First-principles data

A C atom (bonded to 3 H and C; one of 2 alike) of intact adsorbed iPrOH on bare hexagonal La2O3(0001) (coverage 0.83 per nm²) was studied in r2SCAN+rVV10, where its bond length C-H equals 1.09 Å, its bond length C-C equals 1.51 Å and its height above the adsorbate-free surface's top heavy atom equals 3.4 Å.
A C atom (in a molecule with no bond to the surface; bonded to 3 H and C) of intact adsorbed acetic acid on amorphous Si3N4 with areal densities of 4.3 × 10¹⁴ NH2/cm² and 4.3 × 10¹⁴ NH/cm² (coverage = 0.86/nm2) was studied in r2SCAN+rVV10 (remark: one small patch, and a learned potential made the glass; the surface is metastable, as it has a lower form), where its bond length C-H equals 1.09 Å, its bond length C-C equals 1.51 Å and its height above the adsorbate-free surface's top heavy atom equals 0.6 Å.